Simulation summary

| Compound | System | Method | Remark | Result |
|---|---|---|---|---|
| SiHOC(CH3)(CHC(CH3)(O)) on the (321) surface of molybdenum | - | r2SCAN+rVV10//rev-vdW-DF2 | the same calculation in rev-vdW-DF2 missed its lab check | formation energy (against CH4(g), H2O(g), SiH4(g) and H2(g)) 0.78 eV |
| F_O in amorphous In-Ga-Zn-O (In:Ga:Zn = 3:1:1) | O site with original O–In bond lengths of 2.12, 2.24, 2.34 and 2.37 Å, EF at the CBM, referenced to ½F2 and ½O2 | DFT-HSE06 | a learned potential made the glass; not checked against measurements; one site in one model; the ion has left its site, so it's more like an interstitial near a neutral vacancy | formation energy (charge -1) 0.74 eV |
| Cl interstitial in amorphous InGaZnO4 | at a site where it rests at charge -1 as a chloride ion, with Cl bonded to In at 2.47 Å, In at 2.68 Å, Zn at 2.70 Å, In at 2.82 Å, Fermi level at the conduction band minimum, against ½Cl2 | HISS | a learned potential made the glass; not checked against measurements; one site in one model | formation energy (charge -1) -1.12 eV |
| interstitial oxygen near the interface of SiO2 on Si3N4 | 1.9 Å into the amorphous SiO2 from interface 1, bonded to 2 Si at charge +2, bonded to 2 Si at charge -2, Fermi level at the VBM of amorphous Si3N4, against O2 molecules | HISS | one site in one model; not checked against measurements | formation energy (charge -1) 2.92 eV |
| O-site N in amorphous In-Ga mixed oxide ([In]:[Ga] = 3:1) | EF at CBM, vs. ½N2 and ½O2, original O-site coordination: 1 Ga (1.93 Å) + 3 In (2.14, 2.16, 2.27 Å) | DD-PBE0 | a learned potential made the glass; not checked against measurements, and a related check on crystals missed; one site in one model | formation energy (charge +1) 5.25 eV; formation energy (charge -1) 3.40 eV |
| CH3NCH on β-Mo2N(001) with both Mo and N atoms in the terminating layer | - | r2SCAN+rVV10//rev-vdW-DF2 | the same calculation in rev-vdW-DF2 missed its lab check | formation energy (against CH4(g), NH3(g) and H2(g)) 1.29 eV |
| Cl on O's site in amorphous In-Zn oxide (In:Zn = 5:1) | at an O site originally bonded to In at 2.09 Å, In at 2.10 Å, In at 2.16 Å, Fermi level at the conduction band minimum, against ½Cl2 and ½O2 | HSE06 (relaxed in HSE06) | a learned potential made the glass; not checked against measurements; one site in one model; may include the glass's own relaxation; includes a lasting rearrangement of the glass | formation energy (charge +1) 1.20 eV |
| SiH3SiHSiH3 adsorbed on Si-terminated tetragonal MoSi2(112) | - | r2SCAN+rVV10//rev-vdW-DF2 | the same calculation in rev-vdW-DF2 missed its lab check | formation energy (against SiH4(g) and H2(g)) -1.09 eV |
| V_O near the a-Al2O3/β-Ga2O3(-201) interface | 4.4 Å into the amorphous Al2O3 from interface 2, at a site bonded to 3 Al, Fermi level at the VBM of β-Ga2O3, against O2 molecules | DFT-r2SCAN | one site in one model; not checked against measurements | formation energy (charge +1) 3.06 eV; formation energy (charge 0) 6.82 eV |
| CHCHNH2(ads) on NiAl(110) with Al/Ni termination | - | rev-vdW-DF2 | this method missed its lab check | formation energy (against CH4(g), NH3(g) and H2(g)) 2.28 eV |
| N on O's site in amorphous Ga-Zn oxide (Ga:Zn = 2:1) | at an O site originally bonded to Ga at 1.94 Å, Zn at 1.97 Å, Zn at 1.98 Å, Ga at 2.13 Å, Fermi level at the conduction band minimum, against ½N2 and ½O2 | DD-PBE0 | a learned potential made the glass; not checked against measurements, and a related check on crystals missed; one site in one model | formation energy (charge +1) 7.25 eV; formation energy (charge -1) 2.25 eV |
| F_O in amorphous In-Ga-Zn-O (In:Ga:Zn = 1:1:2) | at an O site originally bonded to In at 2.04 Å, Zn at 2.07 Å, Zn at 2.10 Å, In at 2.17 Å, Fermi level at the conduction band minimum, against ½F2 and ½O2 | DFT-r2SCAN | a learned potential made the glass; not checked against measurements; one site in one model; in a larger cell the conduction band may take its electrons | formation energy (charge -1) -0.23 eV |